{"compound": "Hf–O bond cleavage in HfF3-OHf(OH)3 (a cluster model of HfO2) by H3PO4 in aqueous solution", "system": "3 further explicit waters, etchant at 1 mol/L, a path on which the metal first binds the new group", "method": "ωB97M-V/C-PCM//B3LYP-D4", "remark": "this method missed its lab check; includes the metal's uptake of water; the metal may hold too few waters; forms with a further bridge, which can be much lower, were left out", "Gibbs free energy of the reactant complex relative to the separated reactants at 25 °C [kJ/mol]": -136.8, "free-energy difference at 25 °C (first intermediate, with the bond intact and a non-water entering group attached to the metal, minus separated reactants) [kJ/mol]": -194.3, "TS2 free energy referenced to the free reactants (H-transfer step, T = 25 °C) [kJ/mol]": -170.4, "relative free energy of the bond-intact second intermediate bearing a new non-aqua ligand on the metal (25 °C, sum of isolated reactants set to zero) [kJ/mol]": -194.2, "TS3 free energy vs. free reactants (Hf-O bond rupture, 25 °C) [kJ/mol]": -132.2, "ΔG_PC relative to isolated reactants (T = 25 °C) [kJ/mol]": -156.3}
{"compound": "α-cristobalite SiO2(101) surface with 4.9 single silanol groups/nm²", "system": "reaction O-H* + GeH4 → O-GeH3* + H2 (first ligand exchange), 1.63 nm² cell", "method": "RPBE//r²SCAN+rVV10", "remark": "r2SCAN+rVV10 missed its lab check on barriers", "barrier height ΔE‡ referenced to the adsorbed reactant state [eV]": 2.10, "relative energy of the TS (separated reactants = 0) [eV]": 2.21, "transition-state energy relative to the adsorbed products [eV]": 2.11, "overall barrier E_b (biggest climb from any state to a downstream state, up to and including desorption) [eV]": 2.21}
{"compound": "pristine (001) facet of m-HfO2", "system": "Si atom (in Cl4Si2; bonded to 2 Cl and Si, and to O of the surface; one of 2 alike) of reacted Si2Cl6 (split into Cl4Si2 (on O) and 2 × Cl (on Hf)), coverage 0.95 per nm²", "method": "r²SCAN on r²SCAN+rVV10 geometries", "remark": "the surface is metastable, as it has a lower form; other products may be lower", "initial-state Bader charge of Si (no core hole) [e]": 2.40, "final-state Bader charge of Si, including the core-hole charge [e]": 1.70, "gain in QTAIM electron population of the adsorbate due to the core hole (exaggerates the charge transfer)": 0.30, "difference between the highest and lowest initial-state Si 2p3/2 shifts of like atoms [eV]": 0.27}
{"compound": "diffusion of magnesium atoms along the Σ9 coincidence-site-lattice symmetric tilt boundary (221)[1-10] in fcc rhodium", "method": "PBEsol", "remark": "the same calculation in r2SCAN missed its lab check", "activation energy for migration of the Mg–vacancy pair on Rh sites along [1-10] [eV]": 1.65, "activation energy for migration of the Mg–vacancy pair on Rh sites along [11-4] [eV]": 2.19, "magnesium interstitial or interstitialcy migration barrier in the [1-10] direction [eV]": 0.61, "magnesium interstitial or interstitialcy migration barrier in the [11-4] direction [eV]": 1.44}